First-principles data

PbSbTeSeI in P321 was studied in r²SCAN+rVV10, where its mass density equals 6.34 g/cc, its ΔE vs. competing phases equals 26 meV atom⁻¹ and its atomization energy per atom equals 2.94 eV/atom. CaY14HfON15 in P4/mmm was studied in r²SCAN+rVV10, where its mass density equals 6.13 g/cc, its ΔE vs. competing phases equals 19 meV atom⁻¹, its atomization energy per atom equals 6.62 eV/atom and its DOS(EF) equals 0.07 per eV per atom.